Computed values

1. In$_{3}$GaPSb$_{3}$ (space group Pm, monoclinic), applied [001]–[010] shear of +1.5%: SevenNet-l3i5 (machine-learned potential) (remark: without LO-TO splitting) ω$_{max}$(Γ) 295 1/cm
2. La$_{3}$YO (space group Pm$\bar{3}$m, cubic), at a pressure of 0.5 GPa: PBEsol (remark: without LO-TO splitting) ω$_{max}$(Γ) 298 1/cm
3. Be$_{2}$Sn$_{2}$PAs$_{3}$ (space group C2, monoclinic): HSE06 (remark: without LO-TO splitting) ω$_{max}$(Γ) 557 1/cm
4. AlBN$_{2}$ (space group R3m, rhombohedral): r2SCAN (remark: without LO-TO splitting) ω$_{max}$(Γ) 1025 1/cm
5. B$_{4}$NP$_{2}$As (space group Pmm2, orthorhombic): PBEsol (remark: without LO-TO splitting) ω$_{max}$(Γ) 865 1/cm
6. NaHS (space group I4/m), -1.2% biaxial strain in the (001) plane: PBEsol (remark: without LO-TO splitting) ω$_{max}$(Γ) 2270 1/cm
7. SbNbO4 (space group Cmc21): HSE06 (remark: without LO-TO splitting) ω$_{max}$(Γ) 912 1/cm
8. Cd6HgS6Se (space group R3m): PET-OMat-S (machine-learned potential) (remark: without LO-TO splitting) ω$_{max}$(Γ) 280 1/cm
9. ScNb$_{2}$Si (space group P4/mmm, tetragonal), same cell size and shape as ScNb$_{2}$Al: HSE06 (remark: without LO-TO splitting) ω$_{max}$(Γ) 318 1/cm
10. marcasite-type RuN$_{2}$, at a pressure of 9 GPa: optB88-vdW (remark: without LO-TO splitting) ω$_{max}$(Γ) 973 1/cm
11. TiNbSe4 (space group P2/m): optB88-vdW (remark: without LO-TO splitting) ω$_{max}$(Γ) 296 1/cm
12. Ir$_{2}$Ag$_{3}$ (space group R$\bar{3}$m, rhombohedral): SevenNet-l3i5 (machine-learned potential) (remark: without LO-TO splitting) ω$_{max}$(Γ) 161 1/cm